DFT results

CaGaGe (#62) by r²SCAN → zz component of the Ca electric-field-gradient tensor in its principal axis system -0.48 ×10²¹ V/m², asymmetry parameter of the electric field gradient at Ca 0.96, absolute value of the nuclear quadrupole coupling constant of calcium 0.472 MHz, highest-frequency Ca NQR line 0.091 MHz, zz component of the Ga electric-field-gradient tensor in its principal axis system 3.81 ×10²¹ V/m², asymmetry parameter of the electric field gradient at Ga 0.80
EuAuAl6 (#123) by r²SCAN → zz component of the Eu electric-field-gradient tensor in its principal axis system 6.76 ×10²¹ V/m², asymmetry parameter of the electric field gradient at Eu 0.00, absolute value of the nuclear quadrupole coupling constant of europium 148 MHz, highest-frequency Eu NQR line 44.3 MHz
LiBaAlBi2 (#119) by r²SCAN+rVV10 → zz component of the Bi electric-field-gradient tensor in its principal axis system -49.3 ×10²¹ V/m², asymmetry parameter of the electric field gradient at Bi 0.29, absolute value of the nuclear quadrupole coupling constant of bismuth 503 MHz, highest-frequency Bi NQR line 83.3 MHz
FrRbTe5 (#8) by r²SCAN+rVV10 → zz component of the Fr electric-field-gradient tensor in its principal axis system -10.8 ×10²¹ V/m², asymmetry parameter of the electric field gradient at Fr 0.20, zz component of the Rb electric-field-gradient tensor in its principal axis system -1.75 ×10²¹ V/m², asymmetry parameter of the electric field gradient at Rb 0.09, absolute value of the nuclear quadrupole coupling constant of rubidium 5.65 MHz, highest-frequency Rb NQR line 2.83 MHz
Ba3FeO4 (#167) by r²SCAN+U → zz component of the Ba electric-field-gradient tensor in its principal axis system -10.0 ×10²¹ V/m², asymmetry parameter of the electric field gradient at Ba 0.98, absolute value of the nuclear quadrupole coupling constant of barium 57.3 MHz, highest-frequency Ba NQR line 32.9 MHz, zz component of the Fe electric-field-gradient tensor in its principal axis system 7.30 ×10²¹ V/m², asymmetry parameter of the electric field gradient at Fe 0.00
BaAg2Sn2 (#129) by r²SCAN → zz component of the Ba electric-field-gradient tensor in its principal axis system 2.86 ×10²¹ V/m², asymmetry parameter of the electric field gradient at Ba 0.00, absolute value of the nuclear quadrupole coupling constant of barium 16.3 MHz, highest-frequency Ba NQR line 8.16 MHz
YZrNbN3 (#11) by r²SCAN → zz component of the Y electric-field-gradient tensor in its principal axis system -1.51 ×10²¹ V/m², asymmetry parameter of the electric field gradient at Y 0.01, zz component of the Zr electric-field-gradient tensor in its principal axis system 5.13 ×10²¹ V/m², asymmetry parameter of the electric field gradient at Zr 0.61, absolute value of the nuclear quadrupole coupling constant of zirconium 21.8 MHz, highest-frequency Zr NQR line 6.15 MHz
Cu2Co3PdSe8 (#160) by r²SCAN → zz component of the Co electric-field-gradient tensor in its principal axis system -1.96 ×10²¹ V/m², asymmetry parameter of the electric field gradient at Co 0.50, absolute value of the nuclear quadrupole coupling constant of cobalt 19.9 MHz, highest-frequency Co NQR line 4.15 MHz
Ag2NiO2 (#12) by r²SCAN → zz component of the O electric-field-gradient tensor in its principal axis system 2.33 ×10²¹ V/m², asymmetry parameter of the electric field gradient at O 0.33, absolute value of the nuclear quadrupole coupling constant of oxygen 1.44 MHz, highest-frequency O NQR line 0.424 MHz
TiSi2 (#62) by r²SCAN → zz component of the Ti electric-field-gradient tensor in its principal axis system -2.69 ×10²¹ V/m², asymmetry parameter of the electric field gradient at Ti 0.62, absolute value of the nuclear quadrupole coupling constant of titanium 16.1 MHz, highest-frequency Ti NQR line 3.31 MHz
YFe2Ga2B (#123) by r²SCAN → zz component of the Y electric-field-gradient tensor in its principal axis system -4.83 ×10²¹ V/m², asymmetry parameter of the electric field gradient at Y 0.39, zz component of the Fe electric-field-gradient tensor in its principal axis system -6.01 ×10²¹ V/m², asymmetry parameter of the electric field gradient at Fe 0.29, zz component of the Ga electric-field-gradient tensor in its principal axis system 0.28 ×10²¹ V/m², asymmetry parameter of the electric field gradient at Ga 0.54
NbCuAuZn (#99) by r²SCAN → zz component of the Nb electric-field-gradient tensor in its principal axis system 1.99 ×10²¹ V/m², asymmetry parameter of the electric field gradient at Nb 0.00, absolute value of the nuclear quadrupole coupling constant of niobium 15.4 MHz, highest-frequency Nb NQR line 2.56 MHz, zz component of the Cu electric-field-gradient tensor in its principal axis system 0.32 ×10²¹ V/m², asymmetry parameter of the electric field gradient at Cu 0.00